Calculated properties

Formula & Space group & System & Method & Remark & Result \\
\hline
a-InZnO (In:Zn = 1:1) & - & In atom (bonded to 5 O at 2.01 to 2.36 Å), undefected host, quenched structure no. 4 & HSE06 on r2SCAN geometries & such values missed their lab check, which had only other elements; a learned potential made the glass & quadrupole coupling C_Q of ¹¹⁵In -434 MHz \\
silicon nitride & - & recoiling Si atom, structure: β-Si₃N₄, coordination: 4 N, cell: 182 atoms, temperature: 0 K, knock-on direction: approx. 3° off one of its bond axes heading away from that neighbor, angle from direction to a bonded neighbor: 68°, angle to c axis: 87°, impact parameter: 1.4 Å to N 4.8 Å ahead, recoil energy: 39.1 eV, one trajectory & r2SCAN molecular dynamics & - & kinetic energy of the struck atom (at 37.49 fs) 3.84 eV; kinetic energy of the struck atom (at 56.47 fs) 0.51 eV; kinetic energy of the struck atom (at 82.12 fs) 0.31 eV; kinetic energy of the struck atom (at 124.63 fs) 0.39 eV; kinetic energy of the struck atom (at 185 fs) 0.19 eV \\
SiO₂(101) surface (α-cristobalite) bearing 4.9 OH/nm² as single silanols & - & reaction O-SiMe3* + GaMe3 → O-GaMe2* + SiMe4 (inhibitor's displacement; following O-H* + SiMe3(NMe2) → O-SiMe3* + HNMe2; the grafted Si is bonded to one O of the surface), 1.63 nm² slab cell & rev-vdW-DF2//r2SCAN+rVV10 & not checked against measurements & activation barrier (from the adsorbed state) 2.53 eV; transition-state energy (relative to the separated reactants) 1.84 eV; reverse barrier (from the adsorbed products) 2.14 eV; overall barrier (largest rise from any state to a later one, desorption included) 2.53 eV \\
the gas-phase reaction CoCl2(NH3) → CoCl2 + NH3 & - & - & a collision-limit estimate on ωB97M-V//PBE0-D3(BJ) & not checked against measurements & log10 of an upper bound on the high-pressure rate constant in s⁻¹ (200 °C) 4.7; log10 of an upper bound on the high-pressure rate constant in s⁻¹ (300 °C) 6.6; log10 of an upper bound on the high-pressure rate constant in s⁻¹ (400 °C) 8.0 \\
amorphous sp²-bonded BN & - & one Ar atom, at one cell's bottleneck, in a ring of 8 B and 8 N atoms, centred 2.03 Å from the nearest atom of the undisturbed glass, closest contact Ar to B 2.45 Å, at the transition state & r2SCAN+rVV10 & the glass is a bond-switching model & harmonic wavenumber of the guest with the glass held still (highest mode) 330 cm-1; harmonic wavenumber of the guest with the glass held still (2nd highest mode) 130 cm-1 \\
O atom transfer from adsorbed cyclo[C(CH₂CH₃)(O)CHCHCHCH] to the Ni(111) surface to leave adsorbed EtCp & - & - & harmonic transition-state theory on r2SCAN+rVV10//rev-vdW-DF2 & the same calculation in rev-vdW-DF2 missed its lab check on barriers & log10 of the forward rate constant in s⁻¹ (200 °C) 9.3; log10 of the forward rate constant in s⁻¹ (300 °C) 10.0; log10 of the forward rate constant in s⁻¹ (400 °C) 10.5; log10 of the backward rate constant in s⁻¹ (300 °C, per site at unit coverages) 0.9 \\
zinc-blende gallium phosphide & F-43m & F incorporated on the P sublattice & HSE06 hybrid DFT & - & distance from the F atom to its nearest neighbour, Ga (charge +2) 2.06 Å; displacement of the F atom from the lattice site (charge +2) 0.65 Å; distance from the F atom to its nearest neighbour, Ga (charge 0) 2.02 Å; displacement of the F atom from the lattice site (charge 0) 1.08 Å \\
a free-standing (001) film of 2 cation layers cut from polar orthorhombic (Pca21) ZrO2 & - & polar axis c, with 1 × (F⁻ added on the positive face and O replaced by F on the negative face) per 27 Å² cell, faces named by its polarization as cut & LDA on r2SCAN+rVV10 geometries & not checked against measurements; the film left that phase as it relaxed, and what it became depends on the search & excess energy per surface area (mean of both faces, relative to the crystal and free HF and H2O at 0 K) 0.896 J/m²; energy relative to the bulk monoclinic (P21/c) phase and free HF and H2O at 0 K 786.2 meV per cation; vacuum level at the polarization's positive face minus that at its negative face 0.81 eV \\
Cl substituting for Ru at the Σ3 (111)[1-10] symmetric tilt grain boundary in CsCl-type RuAl & - & GB solute coverage = 3.24 atoms nm⁻² & r2SCAN meta-GGA & the solute changed the boundary's structure & shortest Cl-Ru distance 2.33 Å; shortest Cl-Al distance 2.39 Å; Bader charge of the Cl solute -0.97 e; expansion normal to the boundary, relative to the clean one 0.32 Å \\
gaseous ZnMeEt & - & name: ethyl(methyl)zinc & ωB97M-V//ωB97X-D3(BJ) & not checked against measurements & adiabatic ionization energy 8.47 eV \\
the gas-phase reaction ZnMeBr → ZnMe + Br & - & - & PBE0-D3(BJ) & - & Zn-Br distance to the leaving ligand in the reactant 2.225 Å; total Wiberg-Mayer bond order to the leaving ligand 0.46; relaxed force constant of the bond that breaks 208 N/m; Bader charge on the leaving ligand in the reactant -0.55 e; electronic dissociation energy to unrelaxed fragments 419 kJ/mol \\
gaseous CHF2CF2CH2F & - & name: 1,1,2,2,3-pentafluoropropane & ωB97M-V//ωB97X-D3(BJ) & the ion is at best metastable & C 2p share of the extra electron's orbital in the fragmented anion 91 %; F 2p share of the extra electron's orbital in the fragmented anion 5 %; root-mean-square radius of the extra electron's orbital in the fragmented anion 1.2 Å \\